| formula | system | functional | remark | result |
|---|---|---|---|---|
| amorphous InGaZnO4 | Zn atom (neighbours O at 1.92, 2.08 and 2.13 Å; H at 1.63 Å; nearest metal Ga at 3.14 Å; 1.63 Å from the defect) at interstitial H (charge -1; as H on metal; nearest metals Zn at 1.6 Å, Ga at 1.9 Å, Zn at 2.7 Å, Zn at 3.0 Å and Zn at 3.6 Å) | r²SCAN | not checked against measurements; a learned potential made the glass; usually not the lowest form at this charge; without the cell's charged background, about 0.2 eV higher per unit of positive charge; with the core hole its sign may differ | initial-state Zn 1s core-level shift (CLS) from the mean Zn binding energy in the defect-free film 0.30 eV; initial-state contribution to the Zn 1s binding energy shift, referenced to the same atom with no defect present 0.29 eV |
| 3C-carborundum | Cr at the Si position, charge +2 | HSE | from a small supercell, whose images affect the defect strongly | d(Cr–C) for the 4 closest C atoms 1.84 Å; harmonic chromium–carbon stretch constant for the 4 closest carbon atoms 13.3 eV/Å² |